First-principles data

Within r²SCAN, LaRuSi (P4/nmm) (r2SCAN structure) is found to have a mean Fermi velocity of 3.90 ×10⁵ m/s.
Within r²SCAN, an O atom (bonded to 2 In and 1 Ga; 3.01 Å from the defect) at interstitial H (charge -1; as a hydroxyl; nearest metals In at 2.4 Å, In at 2.5 Å, In at 2.9 Å, Ga at 2.9 Å and Ga at 3.3 Å) in In-Ga-Zn oxide (amorphous, 3:1:1 metal atomic ratio) (remark: not checked against measurements; a learned potential made the glass; metals trap two of the electrons, and in HSE06 such forms are almost never as stable as charge +1; without the cell's charged background, about 0.2 eV higher per unit of positive charge; with the core hole its sign may differ) is found to have an initial-state O 1s binding-energy shift (relative to its element's mean in the defect-free film) of 0.09 eV and an initial-state O 1s binding-energy shift (relative to the same atom without the defect) of 0.05 eV.
the Na adatom defect in free-standing monolayer h-BN was studied in rev-vdW-DF2 (remark: not checked against measurements), where its formation energy when neutral (from bcc Na) equals 0.87 eV.
L12 Pt₃Ga (Pm3̄m) (r²SCAN geometry) was studied in GGA-PBEsol (remark: the lattice has imaginary phonons at 295 K in one or more functionals), where its ballistic conductance per area (across the (001) plane) equals 0.651 ×10¹⁵ S/m², its ballistic conductance per area (across the (110) plane) equals 0.628 ×10¹⁵ S/m² and its ballistic conductance per area (across the (111) plane) equals 0.647 ×10¹⁵ S/m².
gaseous VOCl2 (name: dichlorooxovanadium) was studied in ωB97M-V//ωB97X-D3(BJ), where its V 3d share of the orbital emptied by vertical ionization equals 77 %, its V 4s share of the orbital emptied by vertical ionization equals 9 %, its Cl 3p share of the orbital emptied by vertical ionization equals 9 % and its root-mean-square radius of the orbital emptied by vertical ionization equals 1.1 Å.
Within HSE, Hf on Ga's site in CuAu-ordered GaAlAs2 (P-4m2) (an ordered alloy) is found to have a distance from the Hf atom to its nearest neighbour, As (charge +1) of 2.59 Å, a displacement of the Hf atom from the lattice site (charge +1) of 0.03 Å, a distance from the Hf atom to its nearest neighbour, As (charge 0) of 2.58 Å and a displacement of the Hf atom from the lattice site (charge 0) of 0.05 Å.
Interstitial H in zinc-blende GaAs (F-43m) (charge +1, no free-carrier scattering, 1e20 defects/cm³) was studied in PBEsol (partly with r²SCAN force constants) + T-matrix and Boltzmann transport (remark: the same calculation in r2SCAN missed its lab check on dopants that give free carriers; the defect's scattering is probably a little low; from a small supercell, whose images affect the defect strongly; rough, as an atom is too loosely held to be harmonic), where its lattice thermal conductivity at 200 K equals 28.8 W/(m K), its lattice thermal conductivity at 400 K equals 16.0 W/(m K) and its lattice thermal conductivity at 600 K equals 11.1 W/(m K).
Within HSE06 on r²SCAN geometries, an O atom (bonded to 1 In and 2 Ga at 1.85 to 2.14 Å) in amorphous In-Ga-Zn oxide (In:Ga:Zn = 1:2:1) (defect-free, quenched sample 1) (remark: such values missed their lab check; a learned potential made the glass) is found to have a quadrupole coupling C_Q of ¹⁷O of 6.44 MHz.